Computed values

GGA-PBE run on WMo₃S₆Se₂ [Cm], at a pressure of 6 GPa finished: harmonic average of the effective mass of holes over crystal directions = 0.621 mₑ
revPBE run on CdZnIn₄O₈ [F4̄3m] finished: effective mass of electrons = 0.19 mₑ
GLLB-SC run on tetragonal ZrOS [P4/nmm] finished: calculated E_g^dir = 1.840 eV
r²SCAN run on Ti₈CN₃ [P2/m] finished: average DOS within approximately ±0.4 eV of the Fermi level = 0.494 states/eV per atom